* fluorinated monoclinic HfO2(001), with 7.6 bridging F per nm², Cl atom (bonded to Si, and to Hf of the surface) of intact adsorbed SiMe3Cl, coverage 0.95 per nm²: r2SCAN ΔSCF on r2SCAN+rVV10 geometries (remark: not checked against measurements; one of several forms of this termination; the surface is metastable, as it has a lower form; at best metastable, as a reacted form is lower) Cl 2p3/2 binding energy shift relative to Cl bonded to Si in gas-phase trimethylchlorosilane 0.32 eV, initial-state part of the Cl 2p3/2 shift (relative to Cl bonded to Si in gaseous SiMe3Cl) 1.60 eV, final-state (screening) part of the Cl 2p3/2 shift (relative to Cl bonded to Si in gaseous SiMe3Cl) -1.28 eV